DFT results

When BaGeSiS4 (space group P21/m) (at 600 K) is calculated with r2SCAN+rVV10, the upper cut-off frequency enclosing 50% of the integrated spectral thermal conductivity κ(ω) for 100 nm grains is 36 cm^-1 and the upper cut-off frequency enclosing 90% of the integrated spectral thermal conductivity κ(ω) for 100 nm grains is 165 cm^-1. When delafossite YCuO<sub>2</sub> (space group #166) is calculated with r2SCAN (remark: without LO-TO splitting), the maximum zone-center phonon frequency (no LO-TO splitting) is 679 cm^-1. We ran r2SCAN on ScGeTaO<sub>6</sub> (space group #102) and found that its 1D u<sub>rms</sub>(Sc) at 0 K is 0.041 Å, its 1D u<sub>rms</sub>(Ge) at 0 K is 0.033 Å, its 1D u<sub>rms</sub>(Ta) at 0 K is 0.027 Å and its 1D u<sub>rms</sub>(O) at 0 K is 0.052 Å. When Hf2Ni (space group I4/mcm) is calculated with r2SCAN, the phonon energy ħω below which 50% of the resistivity ρ(77 K) arises is 8.8 meV. When CdI2-type manganese diiodide is calculated with r2SCAN+U+rVV10 and HSE06, the electronic part of the relative permittivity (ε<sub>el</sub>) is 4.52, the ionic part of the relative permittivity is 3.86, the index of refraction is 2.13, the optical birefringence is 0.185, the reflectance R (hν < E<sub>g</sub>) is 0.130 and the α<sub>e</sub> is 13.1 Å³ per formula unit. We ran r2SCAN on strontium monofluorophosphate (space group #14) and found that its highest polar LO phonon frequency is 1257 cm^-1. When potassium monophosphide (space group #19) is calculated with r2SCAN with spin–orbit coupling, the S<sub>undoped</sub>(900 K) is -351 μV K⁻¹. When the N 1s core level of ScAl3N4 (space group Cm) is calculated with HSE06, the BE relative to the VBM is 393.41 eV.